- chalcopyrite magnesium silicon phosphide: G0W0@r2SCAN, before the exciton calculated G₀W₀ quasiparticle gap (excitonic effects neglected) 2.31 eV
- half-Heusler MgLiAs: G0W0@r2SCAN, before the exciton calculated G₀W₀ quasiparticle gap (excitonic effects neglected) 2.54 eV
- NbTlTeO6 [Ima2]: G0W0@r2SCAN, before the exciton calculated G₀W₀ quasiparticle gap (excitonic effects neglected) 4.59 eV
- InYN2 [Pmma]: G0W0@r2SCAN, before the exciton calculated G₀W₀ quasiparticle gap (excitonic effects neglected) 1.34 eV
- BaBS3 [P21/c]: G0W0@r2SCAN, before the exciton calculated G₀W₀ quasiparticle gap (excitonic effects neglected) 4.43 eV
- AgMg2InS4 [Pmn21]: G0W0@r2SCAN, before the exciton calculated G₀W₀ quasiparticle gap (excitonic effects neglected) 3.33 eV
- SnTi2CaO6 [Pmn21]: G0W0@r2SCAN, before the exciton calculated G₀W₀ quasiparticle gap (excitonic effects neglected) 2.66 eV
- K2ZrO3 [Pnma]: G0W0@r2SCAN, before the exciton calculated G₀W₀ quasiparticle gap (excitonic effects neglected) 6.09 eV
- Sn2Ca3O7 [Cmc21]: G0W0@r2SCAN, before the exciton calculated G₀W₀ quasiparticle gap (excitonic effects neglected) 5.07 eV
- TaKOBr4 [C2]: G0W0@r2SCAN, before the exciton calculated G₀W₀ quasiparticle gap (excitonic effects neglected) 4.36 eV
- InScTe3 [Cmc21]: G0W0@r2SCAN, before the exciton calculated G₀W₀ quasiparticle gap (excitonic effects neglected) 1.48 eV
- Sr2GaTaO6 (strontium gallium tantalate) [I4/m]: G0W0@r2SCAN, before the exciton calculated G₀W₀ quasiparticle gap (excitonic effects neglected) 6.34 eV